Q: What does PET-OMat-S (machine-learned potential) give for MnFe3 (P2/m) (+3.38% shear deformation between [001] and [010])?
A: The energy relative to the unstrained structure is 4.190 meV per atom and the shear stress τ is 3.556 GPa.

Q: What does PET-OMat-S (machine-learned potential) give for MnCo3PbGa3 (R3) (biaxially strained by +2% in the (0001) plane, cell otherwise fixed) (remark: doubtful: it relaxed to a cell whose proportions differ from the given one's by over 8%)?
A: The energy relative to the unstrained structure is 6.647 meV per atom and the mean in-plane stress σ_∥ (positive = tensile) is 3.403 GPa.

Task: estimate the PET-OMAD-S (machine-learned potential) result for HfSi2O6 (C2) (+1.6% biaxial strain parallel to (001)).
Answer: energy relative to the unstrained structure 1.512 meV per atom and mean in-plane stress σ_∥ (positive = tensile) 1.002 GPa

Q: What does GFN1-xTB (tight binding) give for Ga4As3Bi (Pmm2) (-0.75% biaxial strain in the (001) plane)?
A: The energy relative to the unstrained structure is 0.690 meV per atom and the mean in-plane stress σ_∥ (positive = tensile) is -0.524 GPa.

Q: What does PET-OMAD-S (machine-learned potential) give for 4H-SiC (P63mc) (+0.8% biaxial strain in the (11-20) plane)?
A: The energy relative to the unstrained structure is 2.134 meV per atom and the mean in-plane stress σ_∥ (positive = tensile) is 4.087 GPa.

Task: estimate the MACE-MPA-0 (machine-learned potential) result for NaFeSn2O6 (C2/c) (+1.6% biaxial strain parallel to (001)) (remark: not the ground state).
Answer: energy relative to the unstrained structure 2.165 meV per atom and mean in-plane stress σ_∥ (positive = tensile) 1.514 GPa

Task: estimate the PET-MAD-S 1.6 (machine-learned potential) result for Sn5S4Se (Immm) (+1% biaxial strain parallel to (001)).
Answer: energy relative to the unstrained structure 1.384 meV per atom and mean in-plane stress σ_∥ (positive = tensile) 0.892 GPa

Task: estimate the MACE-MPA-0 (machine-learned potential) result for CuCo7 (P4/mmm) (-1% biaxial strain parallel to (001)).
Answer: energy relative to the unstrained structure 1.737 meV per atom and mean in-plane stress σ_∥ (positive = tensile) -2.604 GPa

Q: What does PBEsol give for ScAlN2 (P4/mmm) (-2.4% biaxial strain parallel to (100))?
A: The energy relative to the unstrained structure is 20.52 meV per atom and the mean in-plane stress σ_∥ (positive = tensile) is -14.05 GPa.

Task: estimate the PBE result for Hg2ZnTe3 (Imm2) (uniaxial strain ∥ [010]: +3%, transverse dimensions constant).
Answer: energy relative to the unstrained structure 5.577 meV per atom and uniaxial stress σ (positive in tension) 1.743 GPa

Q: What does PET-OMAD-S (machine-learned potential) give for W7Mo (P-4m2) (+1.6% [001] uniaxial strain)?
A: The energy relative to the unstrained structure is 5.463 meV per atom and the uniaxial stress σ (positive in tension) is 6.753 GPa.

Task: estimate the PET-MAD-S 1.6 (machine-learned potential) result for LaPd3Se4 (Pm-3n) (+0.75% biaxial strain in the (110) plane).
Answer: energy relative to the unstrained structure 0.996 meV per atom and mean in-plane stress σ_∥ (positive = tensile) 0.924 GPa

Q: What does MACE-MPA-0 (machine-learned potential) give for FeNiCdZn (Pmm2) (+1.2% biaxial strain parallel to (001))?
A: The energy relative to the unstrained structure is 1.895 meV per atom and the mean in-plane stress σ_∥ (positive = tensile) is 1.713 GPa.

Q: What does PET-OMat-S (machine-learned potential) give for InGa4N5 (R3m) (+1.5% biaxial strain parallel to (0001))?
A: The energy relative to the unstrained structure is 5.919 meV per atom and the mean in-plane stress σ_∥ (positive = tensile) is 4.896 GPa.

Task: estimate the PET-OMAD-S (machine-learned potential) result for ZrTiSiGe (Pm) (-1.5% biaxial strain parallel to (001)).
Answer: energy relative to the unstrained structure 5.775 meV per atom and mean in-plane stress σ_∥ (positive = tensile) -3.779 GPa

Q: What does SevenNet-l3i5 (machine-learned potential) give for TiIr3O8 (C2/m) (+2.4% [010] uniaxial strain)?
A: The energy relative to the unstrained structure is 5.828 meV per atom and the uniaxial stress σ (positive in tension) is 7.397 GPa.